Simulation summary

[r2SCAN+rVV10] Mo(110) slab with a p(2×1) array of O adatoms in threefold-coordinated hollows (½ monolayer), surface Mo atom (bonded to O and 10 Mo, and to 2 O and Ru of the adsorbate; 1.0 Å below the adsorbate-free surface's top heavy atom) beside reacted RuO4 (split into O3Ru (on Mo) and O (on Mo)), coverage 0.89 per nm² (remark: other products may be lower): d(Mo–O) = 2.02 Å, length of the shortest molybdenum–molybdenum bond = 2.61 Å, d_max(Mo–Mo) = 3.26 Å, d_min(Mo_surf–O_ads) = 2.11 Å, longest Mo–O(ads) bond length = 2.12 Å, length of the Mo-Ru bond to the adsorbed species = 2.66 Å